DFT results

Task: estimate the PET-OMat-S (machine-learned potential) result for Sr₂ZrNbO₆ (strontium zirconium niobium oxide) in P4/mmm.
Answer: average volume per atom 14.1 Å³/atom

Q: What does RPBE give for BeCo₂Ge (beryllium cobalt germanide) in Fm3̄m?
A: The average volume per atom is 10.6 Å³/atom.

Task: estimate the PET-MAD-S 1.6 (machine-learned potential) result for GaAlBN₃ in P3m1 (at 1.5 GPa).
Answer: average volume per atom 9.2 Å³/atom

Q: What does GGA-PBEsol give for In2GaPAs2 in Imm2?
A: The average volume per atom is 25.3 Å³/atom.

Q: What does GGA-PBEsol give for HgZn₃Se₂Te₂ in Pmm2 (+1.5% uniaxial strain along [100])?
A: The average volume per atom is 26.8 Å³/atom.

Task: estimate the r²SCAN result for CsGeI₂Br in Pmmm (+1% biaxial strain in the (001) plane).
Answer: average volume per atom 39.9 Å³/atom

Q: What does PBEsol+D3(BJ) give for In₃P₂As in P3m1?
A: The average volume per atom is 25.4 Å³/atom.

Task: estimate the GGA-PBE result for VWN2 in R-3m (at 5 GPa) (remark: doubtful).
Answer: average volume per atom 9.4 Å³/atom